Calculated properties

Q: What does DFT-r2SCAN give for AlGe14As [R3m]?
A: The calculated band-gap energy is 0.00 eV.

Q: What does DFT-r2SCAN give for Sc3Hf2N5 [R-3m]?
A: The calculated band-gap energy is 0.00 eV.

Task: estimate the DFT-HSE06 result for ZnBeO2 [I-42d].
Answer: calculated band-gap energy 4.62 eV

Task: estimate the DFT-r2SCAN result for Ge2MoN4 [Imma].
Answer: calculated band-gap energy 0.00 eV